First-principles data

At the r2SCAN+rVV10 level, Ba6As2PO (space group P21/c) shows a plasma frequency of 0.75 eV, a √⟨v_F²⟩ of 1.55 ×10⁵ m/s, a product of resistivity and mean free path of 149 ×10⁻¹⁶ Ω m², a minimum plasma frequency of 0.58 eV, a ħω_p (max) of 0.92 eV and a ρλ along the most favorable axis of 101 ×10⁻¹⁶ Ω m². According to DFT-r2SCAN, CaWB4 (space group P6/mmm) has a plasma frequency of 4.85 eV, a √⟨v_F²⟩ of 7.26 ×10⁵ m/s, a product of resistivity and mean free path of 15.5 ×10⁻¹⁶ Ω m², a minimum plasma frequency of 2.72 eV, a ħω_p (max) of 5.62 eV and a ρλ along the most favorable axis of 11.8 ×10⁻¹⁶ Ω m².